- Ti2Te in Cmcm: r²SCAN mean Ti Bader volume 13.8 Å^3, mean Te Bader volume 27.0 Å^3
- CsRb3Zn2Pb2 in Pm: r²SCAN density of states effective mass for electrons 0.24 m₀, conduction band effective density of states N_c at 300 K 3e+18 per cm³, ΔE to next CB 0.21 eV, m_h 1.6 m₀, hole density-of-states effective mass 2.9 m₀, effective valence band density of states (300 K) 1.2e+20 per cm³
- Ti2FePdCu2Al2 in P-4m2: r²SCAN D(E_F) 0.59 per eV per atom
- C18H12Br2F4N2 in P-1: r2SCAN+rVV10 shifted to the HSE06 gap photon energy hν at the 1 per micron onset of direct absorption 4.22 eV, computed offset of the absorption onset above the band gap 0.01 eV, photon energy hν at the 10 per micron onset of direct absorption 4.27 eV, absorption coefficient at 589 nm from direct transitions 0.00 per μm, limiting efficiency of a 0.5-micrometre-thick solar cell based on the direct absorption spectrum 0.0 %
- HgInSeBr in P3m1: r2SCAN+rVV10 ΔE_f -0.57 eV per atom
- Rb3Ta2NCl10 in I4/mmm: r2SCAN+rVV10 shifted to the HSE06 gap long-wavelength refractive index 1.86, optical dielectric constant 3.46, refractive index at a wavelength of 589 nm 1.93, long-wavelength refractive-index anisotropy 0.108, double refraction for 589 nm light 0.146, V_d 17
- SnS in Amm2: r2SCAN+rVV10 mean net atomic charge of Sn from Bader analysis 0.98 e, mean net atomic charge of S from Bader analysis -0.98 e
- Na2PuO3 in C2/c: r2SCAN+U nearest-neighbour bond length d(Pu–O) 2.23 angstrom, nearest-neighbour bond length d(Na–O) 2.38 angstrom
- rock-salt CeN: r²SCAN color coordinate L* 62, CIE 1976 a* coordinate -11, b* -9, C*_ab 14
- CsNiUTe3 in Cmcm: r2SCAN+rVV10 Ni quadrupolar coupling magnitude 21.0 MHz, highest pure quadrupole resonance frequency of nickel 11.3 MHz
- AcAuAsH in P3m1: r2SCAN shifted to the HSE06 gap long-wavelength refractive index 3.99, optical dielectric constant 15.9, refractive index at a wavelength of 589 nm 3.80, long-wavelength refractive-index anisotropy 0.187, double refraction for 589 nm light 0.096, photon energy hν at the 1 per micron onset of direct absorption 1.02 eV
- Ag3InF8 in P1: r2SCAN shifted to the HSE06 gap long-wavelength refractive index 2.64, optical dielectric constant 6.95, refractive index at a wavelength of 589 nm 0.88, long-wavelength refractive-index anisotropy 1.530, double refraction for 589 nm light 0.969, photon energy hν at the 1 per micron onset of direct absorption 0.90 eV